Simulation summary

SiHBr* → SiH* + Br* on Mo(321); harmonic transition-state theory on rev-vdW-DF2 (remark: this method missed its lab check on barriers; no saddle, as the path falls straight to the products); log10 of the forward rate constant in s⁻¹ at 200 °C 11.2; log10 of the forward rate constant in s⁻¹ at 300 °C 11.3; log10 of the forward rate constant in s⁻¹ at 400 °C 11.4; log₁₀(k_−1/s⁻¹), reverse step, per site with θ = 1 for each reacting adsorbate, T = 300 °C 1.0
NHNH(ads) → 2 NH(ads) on Ir(111); harmonic transition-state theory on RPBE//rev-vdW-DF2; log10 of the forward rate constant in s⁻¹ at 200 °C 0.8; log10 of the forward rate constant in s⁻¹ at 300 °C 2.9; log10 of the forward rate constant in s⁻¹ at 400 °C 4.4; log₁₀(k_−1/s⁻¹), reverse step, per site with θ = 1 for each reacting adsorbate, T = 300 °C -8.8; log10 of the reactive sticking coefficient at 300 °C -3.7
CH$_{3}$CH* → CH$_{3}$* + CH* on Rh(211); harmonic transition-state theory on r2SCAN+rVV10//rev-vdW-DF2 (remark: the same calculation in rev-vdW-DF2 missed its lab check on barriers; the slab's lower magnetic state isn't used); log10 of the forward rate constant in s⁻¹ at 200 °C 4.3; log10 of the forward rate constant in s⁻¹ at 300 °C 5.7; log10 of the forward rate constant in s⁻¹ at 400 °C 6.7; log₁₀(k_−1/s⁻¹), reverse step, per site with θ = 1 for each reacting adsorbate, T = 300 °C 0.0
CCHCHCCHC* → CCHCHC* + CHC* on Ru(0001); harmonic transition-state theory on optB88-vdW//rev-vdW-DF2 (remark: the same calculation in rev-vdW-DF2 missed its lab check on barriers); log10 of the forward rate constant in s⁻¹ at 200 °C 1.7; log10 of the forward rate constant in s⁻¹ at 300 °C 3.8; log10 of the forward rate constant in s⁻¹ at 400 °C 5.3; log₁₀(k_−1/s⁻¹), reverse step, per site with θ = 1 for each reacting adsorbate, T = 300 °C 2.9
reaction Sc(Me-amd)2* → Sc(CH3NC(CH3)NCH2)(Me-amd)* + H* on Al/Sc-terminated Al3Sc(111), Me-amd: N,N'-dimethylacetamidinate; harmonic transition-state theory on RPBE//rev-vdW-DF2; log10 of the forward rate constant in s⁻¹ at 200 °C 3.3; log10 of the forward rate constant in s⁻¹ at 300 °C 5.0; log10 of the forward rate constant in s⁻¹ at 400 °C 6.2; log₁₀(k_−1/s⁻¹), reverse step, per site with θ = 1 for each reacting adsorbate, T = 300 °C 5.5
cleavage of hydrogen from surface-bound CH$_{3}$CCH, with CH$_{3}$CC and H both staying adsorbed, on RuAl(100) terminated by aluminum; harmonic transition-state theory on optB88-vdW//rev-vdW-DF2 (remark: the same calculation in rev-vdW-DF2 missed its lab check on barriers; the program warned about an electronic state); log10 of the forward rate constant in s⁻¹ at 200 °C 3.2; log10 of the forward rate constant in s⁻¹ at 300 °C 5.0; log10 of the forward rate constant in s⁻¹ at 400 °C 6.2
reaction HMe-amd* → Me-amd* + H* on Ru/Si-terminated CsCl-type RuSi(110), HMe-amd: N,N'-dimethylacetamidine, Me-amd: N,N'-dimethylacetamidinate; harmonic transition-state theory on RPBE//rev-vdW-DF2; log10 of the forward rate constant in s⁻¹ at 200 °C 4.8; log10 of the forward rate constant in s⁻¹ at 300 °C 6.1; log10 of the forward rate constant in s⁻¹ at 400 °C 7.0; log₁₀(k_−1/s⁻¹), reverse step, per site with θ = 1 for each reacting adsorbate, T = 300 °C 5.3; log10 of the reactive sticking coefficient at 300 °C -11.1
fragmentation of surface-bound MoO(NH$_{2}$) into surface-bound MoO and NH$_{2}$ on the (001) face of beta-Mo$_{2}$N terminated by molybdenum and nitrogen; harmonic transition-state theory on r2SCAN+rVV10//rev-vdW-DF2 (remark: the same calculation in rev-vdW-DF2 missed its lab check on barriers); log10 of the forward rate constant in s⁻¹ at 200 °C -1.9; log10 of the forward rate constant in s⁻¹ at 300 °C 0.7; log10 of the forward rate constant in s⁻¹ at 400 °C 2.5; log₁₀(k_−1/s⁻¹), reverse step, per site with θ = 1 for each reacting adsorbate, T = 300 °C 11.8